Calculated properties

Formula, Symmetry, System, Method, Remark, Result
hexagonal La2O3, P-3m1, "Ge on La's site next to interstitial H, charge +1, spin 1/2, about Cs symmetry, nucleus: La with 7 O at 2.34 to 2.68 Å, 3.46 Å from the atom with the most spin, mean of 2 alike", DD-PBE0 on HSE06 geometries, this charge is never the stable one; the isotropic part lacks core polarization, isotropic ¹³⁹La hyperfine coupling a 17.1 MHz; axial ¹³⁹La hyperfine coupling b (A∥ = a + 2b) 0.87 MHz
AlAs, #216, "H_i at the Al-terminated core of the 90° Shockley partial, Burgers vector 1/6⟨112⟩, line along ⟨110⟩, glide plane (111), core structure: glide set, with the double-period reconstruction, one defect per 16.1 Å of line", HSE06 on r2SCAN geometries, not checked against measurements, "most stable charge state (at the core, Fermi level at mid-gap) 1 e; most stable charge state (in the bulk, Fermi level at mid-gap) -1 e; transition level above the bulk valence band (+1/-1, in the bulk) 1.04 eV"
cubic GaAs, -, "Sn replacing As, charge 0, spin 1/2, about C1 symmetry", DD-PBE0 on HSE06 geometries, probably depends on the cell's size; sensitive to the k-mesh, net spin on all the As atoms 0.57 electrons; net spin on all the Ga atoms 0.27 electrons; net spin on all the Sn atoms 0.17 electrons
gaseous PtOBr, -, name: bromooxoplatinum, binary-encounter-Bethe (BEB) theory on G0W0 levels//ωB97X-D3(BJ), not checked against measurements; a ground state's spin is unsure; spin-contaminated, peak total electron-impact ionization cross section 11.4 Å²; electron energy at the peak of the ionization cross section 76 eV
amorphous InGaZnO4 with a low mass density of 4.75 g cm⁻³, -, "Zn atom (neighbours O at 1.90, 1.93 and 1.97 Å; H at 1.82 Å; nearest metal Zn at 2.80 Å; 1.82 Å from the defect) at an O vacancy holding two H (charge 0; as two H on metals; the missing O was bonded to 1 In and 3 Zn; nearest metals Zn at 1.8 Å, In at 1.9 Å, Zn at 2.0 Å, Zn at 3.2 Å and Zn at 3.2 Å)", HSE06 ΔSCF on r2SCAN geometries, not checked against measurements; a learned potential made the glass; includes a lasting rearrangement of the glass, core-level Zn 2p binding-energy shift (relative to its element's mean in the defect-free film) 0.15 eV
"rock salt-type AlN:Be,Ti (4.17% Be, 4.17% Ti, relative to all cations)", -, "stress-free, one quasi-random Al44Be2Ti2N48 cell", r2SCAN+rVV10, -, effective coordination number of N 5.8; mean bond length of N 2.011 Å
H-covered Ge(001)-2×1, -, "reaction GeCl2(g) + H* → GeHCl2* (insertion in a surface bond) at a surface Ge atom, 2.56 nm² cell", HSE06-D3(BJ)//r2SCAN+rVV10, not checked against measurements, activation barrier (from the adsorbed state) 1.22 eV; transition-state energy (relative to the separated reactants) 0.34 eV; reverse barrier 1.65 eV; overall barrier (largest rise from any state to a later one) 1.22 eV
amorphous InGaZnO_x (In/Ga/Zn molar ratio 1/1/2), -, "Zn atom (neighbours O at 1.91, 1.92 and 1.99 Å; nearest metal Zn at 2.74 Å; 2.15 Å from the defect) with the most spin in its sphere at an O vacancy with one H 4.3 Å away (charge 0; as H on metal; the missing O was bonded to 2 In and 2 Zn; the metals nearest to the vacant site are Zn at 1.9 Å, In at 2.1 Å, Zn at 2.2 Å, Zn at 2.6 Å and Zn at 3.2 Å)", LAK on r2SCAN geometries, a learned potential made the glass; it may ionize in a larger cell; this form is never the stable one in HSE06, net s spin on the atom (in its PAW sphere) 0.041 electrons; net p spin on the atom (in its PAW sphere) 0.039 electrons; net d spin on the atom (in its PAW sphere) 0.005 electrons
(10-10) face of AlN whose topmost Al atoms each carry one OH and whose topmost N atoms each carry one H, -, "gain peak (mostly the symmetric C-H stretch of CH3 bonded to Si) in the infrared difference spectrum (after less before, reacting groups only, field normal to the surface, 20 cm-1 line width) of the step O-H* + SiMe3(NMe2) → O-SiMe3* + HNMe2, 0.9 nm² cell", r2SCAN+rVV10, the product may have lower forms, harmonic wavenumber 3006 cm-1
Sn diffusion along the Ir(111)/Ti-terminated TiN(111) coincidence interface, -, "matched at 16:13 surface cells, rotated by 13.9°, TiN strained by 0.8% and 0.8%", RPBE, "the same calculation in r2SCAN missed its lab check; an idealized interface; metastable, as the host can rebuild around the defect", migration barrier of the pair of substitutional Sn and a vacancy on Ir sites (along [-101]) 2.41 eV; migration barrier of the pair of substitutional Sn and a vacancy on Ir sites (along [1-21]) 2.41 eV
gas-phase oxygen atom transfer reaction Ru(CO)3 + N2O → RuO(CO)3 + N2, -, -, PBE0-D3(BJ)//ωB97X-D3(BJ), the same calculation in ωB97M-V missed its lab check on activation energies; spin-contaminated; a far lower saddle may exist, "activation enthalpy at 298 K (from separated reactants, singlet path) 16.1 kJ/mol"
Si vacancy (V_Si) near the SiO2/4H-SiC(1-100) interface, -, "0.2 Å into the 4H-SiC from interface 2, at a site bonded to 3 C + 1 O", HSE06, one site in one model; one charge is only metastable; this method missed its lab check, vertical level above valence band of 4H-SiC (charge -3 to -4) 4.06 eV; relaxation energy after the vertical transition (charge -3 to -4) 0.36 eV; vertical level above valence band of 4H-SiC (charge -4 to -3) 3.30 eV; relaxation energy after the vertical transition (charge -4 to -3) 0.41 eV; mass-weighted displacement ΔQ between the charge states (-3/-4) 1.1 amu^½ Å
bulk GaSb (F-43m) in which 3.12% of the gallium sites are occupied by germanium (impurity density 5.5×10²⁰ cm⁻³), -, "periodic array of neutral dopants, at the undoped r2SCAN+rVV10 lattice, no spin-orbit coupling", TASK on r2SCAN geometries, the same calculation in HSE06 missed its lab check, rise of the absorption edge (undoped host with as many electrons in rigid bands) 0.606 eV; optical effective mass (undoped host with as many electrons in rigid bands) 0.176 m_e; unscreened plasma energy (undoped host with as many electrons in rigid bands) 2.08 eV
"indium zinc oxide (amorphous, 1 In per 2 Zn)", -, "Zn atom (bonded to 5 O; to 4 O without the defect; 2.34 Å from the defect) at interstitial H (charge +1; as a hydroxyl; nearest metals Zn at 2.3 Å, Zn at 2.5 Å, In at 2.7 Å, In at 2.7 Å and In at 2.7 Å)", LAK on r2SCAN geometries, such values missed their lab check; a learned potential made the glass, quadrupole coupling C_Q of ⁶⁷Zn -24.0 MHz
"initially bare monoclinic HfO2(-111), after adsorbing 3.1 HCl per nm²", -, 1.31 nm² cell, r2SCAN+rVV10, "a rebuilt layer, which a real surface needn't reach", highest occupied level of the slab's upper half (relative to vacuum) -7.37 eV; lowest unoccupied level of the slab's upper half (relative to vacuum) -2.66 eV
sphalerite-type CdTe, -, "Pb replacing Cd, net spin 0 μB at charge +2 and 1 μB at charge +1", HSE06, -, mass-weighted displacement ΔQ between the charge states (+2/+1) 3.49 amu^½ Å; largest displacement of an atom between the charge states (+2/+1) 0.12 Å